Calculated properties

| Formula | Symmetry | Case | Theory | Remark | Result | observed |
|---|---|---|---|---|---|---|
| Co3TaAl2 | Cm | - | PET-OMat-S (machine-learned potential) | - | bulk elastic modulus 166 GPa | - |
| NiPdPtFe | Pmmm | - | PET-OMat-S (machine-learned potential) | - | Hill-averaged shear modulus G_H 84.34 GPa; Young's modulus E in the Hill approximation 211.0 GPa; polycrystalline Poisson's ratio ν (Hill average) 0.251; aggregate compressional wave velocity V_P 4.467 km s⁻¹; aggregate shear-wave velocity V_S 2.576 km s⁻¹; Debye temperature from elastic constants 356.9 K | - |
| MoTa | R-3m | (0001) plane strained biaxially by +4.5%, remaining dimensions unchanged | EAM (force field) | - | elastic strain energy 98.24 meV/atom; mean in-plane normal stress in the tension-positive convention 19.07 GPa | - |
| WSnS4 | Imma | - | r²SCAN | doubtful: it includes the strain energy of another functional's geometry | formation enthalpy -0.51 eV atom⁻¹ | - |
| NiCo3RuSi10 | Imm2 | - | GFN1-xTB (tight binding) | - | volume per atom 14.4 Å^3/atom | - |
| rutile titanium dioxide | - | biaxial ε_∥ = -2.4%, (100) plane | GGA-PBE | - | computed minimum direct band gap 2.095 eV | unstrained TiO2 (rutile, P42/mnm): smallest direct gap = 3.2 eV |
| HfSeTe | P-6m2 | cell parameters taken from MoSeTe | DFT-LDA | - | density of states N(E) averaged over approximately E_F ± 0.2 eV 0.674 states/eV per atom | - |
| TaNbO4 | Cmmm | - | GGA-PBEsol | - | lowest ω_opt(Γ) (< 0 if imaginary) 102.9 cm-1 | - |